Computed values

Task: estimate the harmonic transition-state theory on rev-vdW-DF2 result for the reaction cyclo[CCHCHCHCHCH]* + O* → cyclo[CCCHCHCHCH]* + OH* on Ru(0001) (remark: this method missed its lab check on barriers).
Answer: lg(k$_{f}$/s⁻¹) at 200 °C, site-normalised, unit coverages -5.4, lg(k$_{f}$/s⁻¹) at 300 °C, site-normalised, unit coverages -2.2, lg(k$_{f}$/s⁻¹) at 400 °C, site-normalised, unit coverages 0.1 and log10(k$_{rev}$/s⁻¹) at 300 °C, per site at unit coverages 6.7

Q: What does harmonic transition-state theory on optB88-vdW//rev-vdW-DF2 give for SiHF$_{2}$* dissociation to SiF$_{2}$* + H* at the (110) surface of molybdenum (remark: the same calculation in rev-vdW-DF2 missed its lab check on barriers)?
A: The log10(k$_{1}$/s⁻¹), forward step, T = 200 °C is 12.7, the log10(k$_{1}$/s⁻¹), forward step, T = 300 °C is 12.8, the log10(k$_{1}$/s⁻¹), forward step, T = 400 °C is 12.9 and the log10(k$_{rev}$/s⁻¹) at 300 °C, per site at unit coverages is 11.5.